According to DFT-LDA, Mg2Sc2AlGaO8 (Pm) (+0.8% uniaxial strain along [100]) has a length of lattice vector a of 5.659 Å, a b-axis lattice constant of 3.231 Å, a unit cell dimension c of 8.431 Å, a calculated density of 4.016 g/cm^3, an average distance from each atom to its closest neighbor of 1.927 Å and a min. Ga–1NN distance of 1.893 Å.
At the DFT (PBEsol) level, Pb4C3Ge (No. 38) shows a length of lattice vector a of 3.838 Å, a b-axis lattice constant of 7.954 Å, a unit cell dimension c of 11.30 Å, a calculated density of 9.027 g/cm^3, an average distance from each atom to its closest neighbor of 2.354 Å and a min. Ge–1NN distance of 2.597 Å.
At the DFT (PBE) level, VTaSi2 (No. 166) shows a length of lattice vector a of 3.582 Å, a unit cell dimension c of 17.15 Å, a calculated density of 7.530 g/cm^3 and an average distance from each atom to its closest neighbor of 2.484 Å.
At the DFT (PBE) level, Sc3P2 (No. 83) shows a length of lattice vector a of 10.11 Å, a unit cell dimension c of 3.762 Å, a calculated density of 3.401 g/cm^3, an average distance from each atom to its closest neighbor of 2.621 Å, a min. Sc–1NN distance of 2.562 Å and a maximum first-shell bond length around scandium of 3.056 Å.
According to DFT (PBE), Ti3W2VN6 (No. 38) (at a pressure of 6 GPa) has a length of lattice vector a of 5.320 Å, a b-axis lattice constant of 2.866 Å, a unit cell dimension c of 14.88 Å, a calculated density of 9.459 g/cm^3, an average distance from each atom to its closest neighbor of 2.103 Å and a min. N–1NN distance of 2.084 Å.
At the DFT (PBE) level, LaYAl2O6 (No. 155) (-0.8% isotropic strain within the (0001) plane) shows a length of lattice vector a of 5.320 Å, a unit cell dimension c of 13.05 Å, a calculated density of 5.884 g/cm^3, an average distance from each atom to its closest neighbor of 1.993 Å, a min. Al–1NN distance of 1.898 Å and a maximum first-shell bond length around aluminum of 1.921 Å.
At the r2SCAN meta-GGA level, WRu3O8 (No. 47) (+0.5% isotropic strain within the (001) plane) shows a length of lattice vector a of 3.085 Å, a b-axis lattice constant of 6.475 Å, a unit cell dimension c of 6.489 Å, a calculated density of 7.879 g/cm^3, an average distance from each atom to its closest neighbor of 1.957 Å and a min. Ru–1NN distance of 1.958 Å.
At the DFT (PBEsol) level, Ge2SiN4 (No. 11) shows a length of lattice vector a of 7.913 Å, a b-axis lattice constant of 3.035 Å, a unit cell dimension c of 7.944 Å, a calculated density of 4.588 g/cm^3, an average distance from each atom to its closest neighbor of 1.784 Å and a β (conventional cell) of 119.5 degrees.